At the DFT-PBEsol level, MgMo2O4 [Fd-3m] (at 12 GPa) shows a frequency of the lowest Γ-point optical mode (negative values denote imaginary frequencies) of -498.6 cm-1. According to DFT-HSE06, Co2Sn2Si [P-3m1] has a frequency of the lowest Γ-point optical mode (negative values denote imaginary frequencies) of 99.87 cm-1.